Computed values

rev-vdW-DF2//r2SCAN+rVV10 predicts that the reaction Zr* + NH3(g) → Zr(NH3)* at a top Zr atom (originally bonded to 6 F; already out on the surface, 6.4 Å from its lattice site) on surface-fluorinated monoclinic ZrO2(-111) (F coverage: 18.0 atoms/nm²) (1.33 nm² supercell with the surface rebuilt) (remark: not checked against measurements; includes a rearrangement of the surface; the surface has many rebuilt forms, and lower ones may exist; the surface is metastable, as it has a lower form) has a reaction energy of the ligand's uptake of -1.05 eV.

HSE06-D3(BJ)//r2SCAN+rVV10 predicts that the reaction Zr(OH)* + F* + H2O(g) → Zr(OH)2* + HF(g) at the added Zr atom (originally bonded to 6 F) on β-ZrF4(100) with one added ZrF4 unit (1.54 nm² cell) (remark: not checked against measurements) has a reaction energy of the ligand's uptake of 0.13 eV.

RPBE//r2SCAN+rVV10 gives the reaction Al* + F* + HCOOH(g) → Al(HCOO)* + HF(g) at a top Al atom (originally bonded to 6 F) on six-coordinate site of α-AlF3(01-12) (in-plane supercell area: 1.92 nm2) (remark: not checked against measurements) a reaction energy of the ligand's uptake of -0.48 eV.

rev-vdW-DF2//r2SCAN+rVV10 gives the reaction Hf(CH3CN)* + CH3CN(g) → Hf(CH3CN)2* at a top Hf atom (originally bonded to 6 F) on HfF4(100) (1.52 nm² cell) (remark: not checked against measurements; a state may be metastable) a reaction energy of the ligand's uptake of -0.87 eV.

r2SCAN+rVV10 gives the reaction Sn(C2H5)2* + F* + C2H6(g) → Sn(C2H5)3* + HF(g) at a top Sn atom (originally bonded to 5 O and 1 F) on fluorinated rutile SnO2(110) surface with F coverage of 9.3 nm⁻² (in-plane supercell area: 1.29 nm2) (remark: not checked against measurements; a state may be metastable; sensitive to the slab's thickness) a reaction energy of the ligand's uptake of 1.78 eV.

ωB97M-V//r2SCAN+rVV10 gives the reaction Hf* + en(g) → Hf(en)* (en = ethylenediamine) at a top Hf atom (originally bonded to 6 F; already out on the surface, 6.3 Å from its lattice site) on surface-fluorinated monoclinic HfO2(-111) (F coverage: 18.3 atoms/nm²) (1.31 nm² supercell with the surface rebuilt) (remark: not checked against measurements; includes a rearrangement of the surface; the surface has many rebuilt forms, and lower ones may exist; the surface is metastable, as it has a lower form) a reaction energy of the ligand's uptake of -3.11 eV.

rev-vdW-DF2//r2SCAN+rVV10 predicts that the reaction Sc* + CH3COOH(g) → Sc(CH3COO)* + H* (on O) at a top Sc atom (originally bonded to 5 O) on clean (111) surface of bixbyite Sc2O3 (in-plane supercell area: 1.67 nm2) (remark: not checked against measurements; a state may be metastable) has a reaction energy of the ligand's uptake of -2.07 eV.

r2SCAN+rVV10 gives the reaction Ga(NMe2)* + F* + HNMe2(g) → Ga(NMe2)2* + HF(g) at the added Ga atom (originally bonded to 6 F) on GaF3(01-12) with one added GaF3 unit (in-plane supercell area: 2.01 nm2) (remark: not checked against measurements; a state may be metastable) a reaction energy of the ligand's uptake of -0.27 eV.

rev-vdW-DF2//r2SCAN+rVV10 predicts that the reaction BaH* + F* + H2(g) → BaH2* + HF(g) at a top Ba atom (originally bonded to 7 F) on (111) BaF2 (in-plane supercell area: 1.48 nm2) (remark: not checked against measurements) has a reaction energy of the ligand's uptake of 2.46 eV.

r2SCAN+rVV10 predicts that the reaction La* + PF3(g) → La(PF3)* at a top La atom (originally bonded to 8 Cl) on (10-10) LaCl3 (in-plane supercell area: 1.96 nm2) (remark: not checked against measurements) has a reaction energy of the ligand's uptake of -0.55 eV.

HSE06-D3(BJ)//r2SCAN+rVV10 predicts that the reaction Al(dmae)2* + F* + Hdmae(g) → Al(dmae)3* + HF(g) (dmae = 2-dimethylaminoethoxide) at a top Al atom (originally bonded to 3 F and 3 O) on fluorinated α-Al2O3(0001), with 10.2 F per nm² (in a rebuilt form of the surface, 1.37 nm² cell) (remark: not checked against measurements; the surface has many rebuilt forms, and lower ones may exist) has a reaction energy of the ligand's uptake of -0.21 eV.